Computed values

At the PET-OMat-S (machine-learned potential) level, PbCs2GeBr6 (P4/mmm, #123) shows a formation energy from the elements of -1.33 eV atom⁻¹.